First-principles data

Crystal	Symmetry	Case	Theory	Remark	Result
MoSeTe	Pm, monoclinic	-	LDA	-	density of states within about 0.4 eV of the Fermi energy 0.355 states/eV per atom
CdI2-type PtSe₂	-	Se_Pt⁰ center, 27-atom cell	optB88-vdW	doubtful	density of states within about 0.4 eV of the Fermi energy 0.318 states/eV per atom
orthorhombic PtSi	Pnma	neutral Pt vacancy, 32-atom cell	r²SCAN	-	density of states within about 0.4 eV of the Fermi energy 0.234 states/eV per atom
SnAgSe₂	R3̄m, rhombohedral	Ag_Sn⁰ center, 28-atom cell	GGA-PBE	-	density of states within about 0.4 eV of the Fermi energy 0.372 states/eV per atom
Ir₇Sc₄Si₆	Im3̄m, cubic	Ge_Si center, 1 in 12	GGA-PBEsol	-	density of states within about 0.4 eV of the Fermi energy 0.419 states/eV per atom
ε-Ni₃N	-	-	GGA-PBE	-	density of states within about 0.4 eV of the Fermi energy 0.658 states/eV per atom
TaWMo2P4	Amm2	neutral Mo vacancy (site 1 of 2), 24-atom cell	GGA-PBEsol	-	density of states within about 0.4 eV of the Fermi energy 0.341 states/eV per atom
V₃C₂F	P4̄m2, tetragonal	Sn_V center (4-fold site), 16.7% Sn	GGA-PBE	-	density of states within about 0.4 eV of the Fermi energy 0.717 states/eV per atom; spin polarization near the Fermi level 27.27 %; total magnetic moment per cell 3.113 μ_B; highest spin magnetic moment among all atomic sites 1.010 μ_B
NbTaC₂	P4/mmm, tetragonal	Cr_Nb center, 1 in 8	GGA-PBEsol	-	density of states within about 0.4 eV of the Fermi energy 0.372 states/eV per atom; spin polarization near the Fermi level 7.92 %; total magnetic moment per cell 1.499 μ_B; highest spin magnetic moment among all atomic sites 1.778 μ_B
Ti2GeSi3	C222	-	MS2	-	density of states within about 0.4 eV of the Fermi energy 0.349 states/eV per atom
PdTiSi₂	Pmc2₁, orthorhombic	V_Ti⁰ center, 32-atom cell	GGA-PBE	-	density of states within about 0.4 eV of the Fermi energy 0.467 states/eV per atom
Hf₂SSe₂Te	P3m1, trigonal	As_Te center, 1 in 4	PBE+D3(BJ)	doubtful: the average over energy may be far from the value at the Fermi level itself, and can even change the other way	density of states within about 0.4 eV of the Fermi energy 0.219 states/eV per atom
RhTe2	Pa-3	I substituting for Te, 1 in 16	LDA	-	density of states within about 0.4 eV of the Fermi energy 0.619 states/eV per atom
AgPtRu₂	P3m1, trigonal	-	PBEsol+SOC	-	density of states within about 0.4 eV of the Fermi energy 0.744 states/eV per atom
zinc-blende SnGe	-	Sb_Sn center, 1 in 16	GGA-PBEsol	-	density of states within about 0.4 eV of the Fermi energy 0.137 states/eV per atom
orthorhombic NiGe (010) surface	Pnma, orthorhombic	5.2 Å film	PBE+rVV10L	-	density of states within about 0.4 eV of the Fermi energy 0.575 states/eV per atom
MnAu	Pm3̄m, cubic	V_Mn⁰ center, 32-atom cell	r²SCAN	-	density of states within about 0.4 eV of the Fermi energy 0.430 states/eV per atom; spin polarization near the Fermi level -1.35 %; total magnetic moment per cell 4.23 μ_B; highest spin magnetic moment among all atomic sites 4.194 μ_B
In2PSb	P3m1	S substituting for Sb, 11.1% S	GGA-PBE	doubtful	density of states within about 0.4 eV of the Fermi energy 0.106 states/eV per atom
Nb₂TaCN₂	Immm, orthorhombic	-	optB88-vdW	-	density of states within about 0.4 eV of the Fermi energy 0.418 states/eV per atom
Mo₅W₃N₈	Pm, monoclinic	W_Mo⁰ center (site 2 of 5), 32-atom cell	r²SCAN+rVV10	-	density of states within about 0.4 eV of the Fermi energy 0.367 states/eV per atom
Al₃Th	P6₃/mmc, hexagonal	Th_Al⁰ center, 24-atom cell	GGA-PBEsol	-	density of states within about 0.4 eV of the Fermi energy 0.580 states/eV per atom
Mo₂W	P3̄m1, trigonal	Ta_W center, 1 in 9	GGA-PBEsol	-	density of states within about 0.4 eV of the Fermi energy 0.553 states/eV per atom
Al₂Zr₄CN	P3̄m1, trigonal	-	optB88-vdW	-	density of states within about 0.4 eV of the Fermi energy 0.380 states/eV per atom
CuBa₂O₃	Immm, orthorhombic	-	TPSS	-	density of states within about 0.4 eV of the Fermi energy 0.125 states/eV per atom
pyrite-type PdSe₂	-	As_Se center, 1 in 16	r²SCAN	-	density of states within about 0.4 eV of the Fermi energy 0.529 states/eV per atom
Cd₃Sc	P6₃/mmc, hexagonal	W_Sc center, 1 in 6	GGA-PBEsol	-	density of states within about 0.4 eV of the Fermi energy 0.542 states/eV per atom
IrMn₃N	R3̄m, rhombohedral	-	GGA-PBE	not the ground state; doubtful	density of states within about 0.4 eV of the Fermi energy 1.008 states/eV per atom
Ir₃Hf	Pm3̄m, cubic	V_Hf⁰ center, 32-atom cell	LDA	-	density of states within about 0.4 eV of the Fermi energy 0.891 states/eV per atom
ReThB₄	Cmmm, orthorhombic	Mn_Re center, 1 in 4	GGA-PBEsol	-	density of states within about 0.4 eV of the Fermi energy 0.335 states/eV per atom
NbSi₆C₇	R3m, rhombohedral	-	rev-vdW-DF2	-	density of states within about 0.4 eV of the Fermi energy 0.174 states/eV per atom
VTiNb₂O₈	Cm, monoclinic	-	GGA-PBEsol	-	density of states within about 0.4 eV of the Fermi energy 0.412 states/eV per atom; spin polarization near the Fermi level 52.50 %; highest spin magnetic moment among all atomic sites 1.740 μ_B
TiHf₄S₂Se₈	P3m1, trigonal	-	GGA-PBE	-	density of states within about 0.4 eV of the Fermi energy 0.121 states/eV per atom